DFT results

## RbGdO2 (R-3m), at 600 K
r2SCAN results
median v_g of heat-carrying phonons along the direction of lowest κ: 1.7 km/s
median phonon scattering time for heat-carrying modes in the direction of poorest heat conduction: 5.4 ps

## Na3AlAs2 (Ibam)
r2SCAN results
ω_LO,max: 348 cm-1

## cubic K2LiAlF6 (Fm-3m)
r2SCAN results
NN Al–F separation: 1.82 Å
NN Li–F separation: 2.09 Å
NN K–F separation: 2.77 Å

## TeOF2 (P21), electrons as charge carriers
r2SCAN + SOC results
max. power factor/τ (T = 300 K): 5.9 ×10¹⁰ W/(m K² s)
max. power factor/τ (T = 600 K): 13 ×10¹⁰ W/(m K² s)
max. power factor/τ (T = 900 K): 18 ×10¹⁰ W/(m K² s)

## Ba2ZnO3 (C2/c), holes
r2SCAN + SOC results
thermopower S with 1e+18 carriers/cm³ at 600 K: 771 μV K⁻¹
thermopower S with 1e+19 carriers/cm³ at 600 K: 573 μV K⁻¹
thermopower S with 1e+20 carriers/cm³ at 600 K: 374 μV K⁻¹
thermopower S with 1e+21 carriers/cm³ at 600 K: 174 μV K⁻¹

## Ag6TaVS8 (P-4m2)
r2SCAN+rVV10 results
u_rms of Ag along c at 298 K: 0.194 Å
square root of the mean-square displacement (MSD) of Ag along an axis normal to c at 298 K: 0.194 Å
u_rms of Ta along c at 298 K: 0.111 Å
square root of the mean-square displacement (MSD) of Ta along an axis normal to c at 298 K: 0.114 Å
u_rms of V along c at 298 K: 0.114 Å
square root of the mean-square displacement (MSD) of V along an axis normal to c at 298 K: 0.113 Å

## morinite (NaCa2Al2(PO4)2(OH)F4·2H2O)
r2SCAN results
1D u_rms(F) at 298 K: 0.095 Å

## NiAu2F8 (P21/c), at 600 K
r2SCAN+U results
lattice thermal conductivity along the a axis within a single 100 nm grain: 1.3 W m-1 K-1
intragrain lattice thermal conductivity along b for a grain size of 100 nm: 0.50 W m-1 K-1
intragrain lattice thermal conductivity along c for a grain size of 100 nm: 1.1 W m-1 K-1